Computed values

At the DFT-HSE06 level, V_O in monoclinic zirconia (at the O site with 4 Zr neighbors (average distance 2.21 Å), spin moment 0 μB in the 0 charge state and 1 μB in the -1 charge state) shows a configuration-coordinate difference ΔQ between the q = 0 and q = -1 equilibrium geometries of 1.58 amu^½ Å and a ΔR_max between charge states 0 and -1 of 0.10 Å.
According to DFT-r2SCAN, one H atom captured by the Ta monovacancy in tantalum nitride (space group P-6m2) (hydrogen with 2 Ta and 4 N in its coordination shell) (remark: not checked against measurements) has a vacancy trapping energy of interstitial hydrogen neglecting zero-point energy (positive when trapping is favorable) of 1.29 eV and a binding energy Eb between the vacancy and the H interstitial (zero-point vibrations included, positive if binding is favourable) of 1.33 eV.
According to rev-vdW-DF2//r²SCAN+rVV10, bis(ethylbenzene)molybdenum adsorbed on a full inhibitor layer of butanal (bound by butanal → C4H7O* + ½ H2; 4.0 per nm²), less one molecule per cell, on bare W(110) surface (lateral cell area: 1.48 nm²) (remark: not checked against measurements) has a molecular ΔE_ads (negative for binding) of -0.88 eV.
At the HSE06-D3(BJ)//r²SCAN+rVV10 level, the reaction C (second layer) + Si (top layer) → C (top layer) + Si (second layer) (direct exchange between the top two layers; the two bonded atoms swap places directly, with no adatom or vacancy to help) on hydrogen-passivated silicon (001) surface with 2×1 periodicity (2.36 nm² slab cell) (remark: not checked against measurements) shows a ΔrE of -0.50 eV.
At the a collision-limit estimate on PBE0-D3(BJ) level, the gas-phase reaction TaCl4(O2CH) → TaCl4 + O2CH (remark: not checked against measurements) shows a log10 of the upper-bound first-order rate constant (s⁻¹) in the high-pressure limit at 200 °C of -22.2, a log10 of the upper-bound first-order rate constant (s⁻¹) in the high-pressure limit at 300 °C of -14.9 and a log10 of the upper-bound first-order rate constant (s⁻¹) in the high-pressure limit at 400 °C of -9.8.
According to DFT-PBEsol, polar orthorhombic (Pca21) Hf0.5Zr0.5O2 with Sr on 6.25% of the cation sites and compensating vacancies on 3.12% of the O sites (stress-free, one quasi-random Hf15Zr15Sr2O62 cell) (remark: not checked against measurements) has a bulk modulus (Voigt–Reuss–Hill average) of 193 GPa and a G_VRH of 93 GPa.
At the r²SCAN+rVV10 level, one Ar atom on free-standing graphene with a 21.8° tilt boundary of pentagons and heptagons (at the saddle point for passage through the sheet) (remark: bonds of the sheet break open) shows a highest harmonic vibrational frequency of the guest (sheet fixed) of 553 1/cm, a harmonic frequency of the adsorbate's 2nd highest mode (frozen substrate) of 339 1/cm and an imaginary wavenumber along the reaction path (frozen sheet) of 163 1/cm.
According to r²SCAN on r²SCAN+rVV10 geometries, an unsupported c-HfO2(111) film (P-43m, 5 cation layers) (2 H2O(ads) per side per cell, cell area 44 Å²) (remark: not checked against measurements; the film left that phase as it relaxed, and what it became depends on the search; sensitive to the arrangement of H) has a size of the vacuum-level shift from one face to the other of 1.16 eV.
According to collision-limit rate theory on ωB97M-V//ωB97X-D3(BJ), the gas-phase ligand exchange ScCl3 + AlH(CH3)2 → ScHCl2 + Al(CH3)2Cl (remark: not checked against measurements; no saddle was found, and the real rate may be far lower; the pair may be trapped as a complex) has an upper bound on log10(reaction probability per collision) at 100 °C (high-pressure limit) of -5.3, an upper bound on log10(reaction probability per collision) at 200 °C (high-pressure limit) of -4.0, an upper bound on log10(reaction probability per collision) at 300 °C (high-pressure limit) of -3.1 and an upper bound on log10(reaction probability per collision) at 400 °C (high-pressure limit) of -2.5.
According to DFT-HSE06, a vacancy of In in bixbyite In2O3 (space group Ia-3) (charge -2, spin 1/2, on the In site with 6 O at a mean 2.19 Å, about C1 symmetry, nucleus: In with 6 O at 2.15 to 2.20 Å, 2.2 Å from the atom with the most spin) (remark: this charge is never the stable one) has a CQ(¹¹⁵In) of 171 MHz, a quadrupolar asymmetry parameter ηQ of 0.11, a net spin within the atom's Voronoi cell of -0.006 electrons, a spin-up minus spin-down s occupation in the atom's PAW sphere of -0.006 electrons, a p-projected spin magnetization within the atom's PAW sphere of -0.006 electrons and a d-orbital spin population in the atom's PAW sphere of 0.003 electrons.
At the ωB97M-V//ωB97X-D3(BJ) level, the gas-phase dissociation Ge(OH)(OtBu)⁻ → Ge(OH)⁻ + OtBu (remark: not checked against measurements) shows a reaction energy for dissociation at 0 K of 3.60 eV.
According to DFT-r2SCAN, an O atom (bonded to 1 In and 3 Zn; 3.62 Å from the defect) at interstitial H (charge -1; as a hydroxyl; nearest metals Zn at 2.4 Å, Zn at 2.4 Å, Ga at 3.1 Å, In at 3.4 Å and Ga at 3.4 Å) in amorphous In-Ga-Zn oxide (In:Ga:Zn = 1:1:4) (remark: such values missed their lab check; a learned potential made the glass; metals trap two of the electrons, and in HSE06 such forms are almost never as stable as charge +1) has a C_Q (e²qQ/h) of ¹⁷O of -2.33 MHz and a ηQ of 0.82.